With r²SCAN, we obtain for LaO6Se2 (C2/c, #15) an average volume per atom of 15.4 Å³ per atom.
With r²SCAN, we obtain for B24LaY3 (P4/mmm, #123) an optical reflectivity R at 450 nm of 27 %, an optical reflectivity R at 550 nm of 16 %, an optical reflectivity R at 633 nm of 5 % and an optical reflectivity R at 650 nm of 10 %.
Calculations on hexagonal perovskite barium nickel trioxide with r2SCAN+U yield a modulus of rigidity of 29.4 GPa, an E of 80.3 GPa, a Poisson's ratio σ of 0.36, a volumetric mass density of 6.13 g/cc, a bulk modulus under hydrostatic loading of 97.9 GPa and a universal anisotropy factor AU of 11.
With r²SCAN, we obtain for Zr2CdIn (Cmmm) a volume-normalized absorption cross section of a small nanosphere in water (400–700 nm) of 16 μm²/μm³ and a volume-normalized absorption cross section of a small nanosphere in water (700–1350 nm) of 7.6 μm²/μm³.
With r²SCAN, we obtain for Cr2S4Ti (Cm, #8) an average spin moment per Ti atom including induced moments of 0.61 μB.
Calculations on α-ThSi2-type calcium disilicide with r²SCAN yield a spectral position of the reflectivity minimum of 500 nm and a reflectivity at the dip of 38 %.
With r²SCAN, we obtain for Sn-119 Mossbauer data on CaCuSn (Pnma, #62) a Sn isomer shift relative to CaSnO3 or SnO2 of 1.84 mm/s, an electric quadrupole splitting at the tin nucleus of -1.04 mm/s, a tin electric field gradient (Vzz) of 12.5 ×10²¹ V/m² and an asymmetry parameter of the electric field gradient at Sn of 0.11.
Calculations on Ge6Ir7La4 (Im-3m, #229) with r²SCAN yield a perceptual lightness L* of 78, an a* value of -1, a b* of 2 and a C*ab of 2.
With r²SCAN, we obtain for TiZn15 (P-6m2) an Im ε_inter at ħω = 0.5 eV of 130, an Im ε_inter at ħω = 0.75 eV of 91, an Im ε_inter at ħω = 1 eV of 84, an Im ε_inter at ħω = 1.25 eV of 66, an Im ε_inter at ħω = 1.5 eV of 58 and an Im ε_inter at ħω = 2 eV of 36.
Calculations on O24P7V4 (P-1, #2) with r2SCAN+U yield a nearest-neighbour P–O distance of 1.47 angstrom and a nearest-neighbour V–O distance of 1.85 angstrom.
With r²SCAN, we obtain for NaEuBO3 (C2/m) a me* (DOS) of 0.40 mₑ, a NC (300 K) of 6.4e+18 cm⁻³, a splitting between the lowest CB and the next like-spin CB of 1.61 eV, an absolute energy difference between the majority- and minority-spin conduction band edges of 0.40 eV, a mh* of 18 mₑ and a density of states effective mass of holes of 14 mₑ.
Calculations on NbTe2 (R3m) with r2SCAN+rVV10 yield a spectral width of the indefinite-permittivity range of 0.06 eV and a mean interband ε″ (800–2500 nm) of 7.6.
With r²SCAN, we obtain for Ca3Pd2Pt (P4/mmm, #123) an incompressibility of 67 GPa.
With r²SCAN, we obtain for F6InNaSr (P-31c, #163) an average volume per atom of 15.9 Å³ per atom.
With r²SCAN, we obtain for FeNi2Pt (I-4m2, #119) a Js of 1.19 T and a spin polarization at the Fermi level of -69 %.
With HSE06, we obtain for As6BaBe8 (R-3, #148) a calculated band gap of 0.86 eV.